Computed values

Calculations on PdBiSb [P213] with DFT (r2SCAN) yield an average volume of palladium atoms by Bader partitioning of 20.5 Å³, an average volume of bismuth atoms by Bader partitioning of 27.0 Å³ and an average volume of antimony atoms by Bader partitioning of 26.1 Å³. With r2SCAN+rVV10, we obtain for CaBi2S4 [Pnma] an average volume of calcium atoms by Bader partitioning of 13.9 Å³, an average volume of bismuth atoms by Bader partitioning of 22.1 Å³ and an average volume of sulfur atoms by Bader partitioning of 29.4 Å³. With DFT (r2SCAN), we obtain for NbNi6Al [P-6m2] an average volume of niobium atoms by Bader partitioning of 12.1 Å³, an average volume of nickel atoms by Bader partitioning of 12.4 Å³ and an average volume of aluminum atoms by Bader partitioning of 5.3 Å³. With DFT (r2SCAN), we obtain for SrIr2GaSi [P4/nmm, no. 129] an average volume of strontium atoms by Bader partitioning of 16.3 Å³, an average volume of iridium atoms by Bader partitioning of 24.2 Å³, an average volume of gallium atoms by Bader partitioning of 14.1 Å³ and an average volume of silicon atoms by Bader partitioning of 11.4 Å³. With DFT (r2SCAN), we obtain for Cs2CaP2O6 [R-3m, no. 166] an average volume of cesium atoms by Bader partitioning of 30.2 Å³, an average volume of calcium atoms by Bader partitioning of 12.4 Å³, an average volume of phosphorus atoms by Bader partitioning of 5.5 Å³ and an average volume of oxygen atoms by Bader partitioning of 16.1 Å³. Calculations on SrTi2O5 [Cmcm] with DFT (r2SCAN) yield an average volume of strontium atoms by Bader partitioning of 16.0 Å³, an average volume of titanium atoms by Bader partitioning of 7.0 Å³ and an average volume of oxygen atoms by Bader partitioning of 13.5 Å³. With DFT (r2SCAN), we obtain for La8RuIrPt2 [P2/m, no. 10] an average volume of lanthanum atoms by Bader partitioning of 30.0 Å³, an average volume of ruthenium atoms by Bader partitioning of 36.6 Å³, an average volume of iridium atoms by Bader partitioning of 39.3 Å³ and an average volume of platinum atoms by Bader partitioning of 40.7 Å³. Calculations on Sr2SeF2 [I4/mmm, no. 139] with DFT (r2SCAN) yield an average volume of strontium atoms by Bader partitioning of 17.6 Å³, an average volume of selenium atoms by Bader partitioning of 39.5 Å³ and an average volume of fluorine atoms by Bader partitioning of 14.2 Å³. Calculations on Ca2Au4Zn3 [Cmce, no. 64] with DFT (r2SCAN) yield an average volume of calcium atoms by Bader partitioning of 13.5 Å³, an average volume of gold atoms by Bader partitioning of 26.0 Å³ and an average volume of zinc atoms by Bader partitioning of 14.3 Å³. With DFT (r2SCAN), we obtain for BaPdIn2 [Cmcm, no. 63] an average volume of barium atoms by Bader partitioning of 28.6 Å³, an average volume of palladium atoms by Bader partitioning of 24.5 Å³ and an average volume of indium atoms by Bader partitioning of 28.1 Å³. With DFT (r2SCAN), we obtain for Ta2VB6 [P6/mmm, no. 191] an average volume of tantalum atoms by Bader partitioning of 11.2 Å³, an average volume of vanadium atoms by Bader partitioning of 8.6 Å³ and an average volume of boron atoms by Bader partitioning of 8.0 Å³. Calculations on BaLaFeTiO6 [F-43m, no. 216] with r2SCAN+U yield an average volume of barium atoms by Bader partitioning of 19.8 Å³, an average volume of lanthanum atoms by Bader partitioning of 18.6 Å³, an average volume of iron atoms by Bader partitioning of 7.2 Å³, an average volume of titanium atoms by Bader partitioning of 6.6 Å³ and an average volume of oxygen atoms by Bader partitioning of 12.1 Å³. Calculations on La3IrBiO [P21/m, no. 11] with r2SCAN+rVV10 yield an average volume of lanthanum atoms by Bader partitioning of 24.9 Å³, an average volume of iridium atoms by Bader partitioning of 35.5 Å³, an average volume of bismuth atoms by Bader partitioning of 51.7 Å³ and an average volume of oxygen atoms by Bader partitioning of 13.8 Å³. Calculations on Sc2MgZr [P4mm] with DFT (r2SCAN) yield an average volume of scandium atoms by Bader partitioning of 19.8 Å³, an average volume of magnesium atoms by Bader partitioning of 18.8 Å³ and an average volume of zirconium atoms by Bader partitioning of 36.8 Å³. With DFT (r2SCAN), we obtain for Na2CaPbO4 [P2/m, no. 10] an average volume of sodium atoms by Bader partitioning of 8.3 Å³, an average volume of calcium atoms by Bader partitioning of 11.3 Å³, an average volume of lead atoms by Bader partitioning of 14.6 Å³ and an average volume of oxygen atoms by Bader partitioning of 16.2 Å³. With DFT (r2SCAN), we obtain for Ca6EuO(PO4)4 [R-3m, no. 166] an average volume of calcium atoms by Bader partitioning of 11.5 Å³, an average volume of europium atoms by Bader partitioning of 20.4 Å³, an average volume of phosphorus atoms by Bader partitioning of 2.8 Å³ and an average volume of oxygen atoms by Bader partitioning of 15.1 Å³.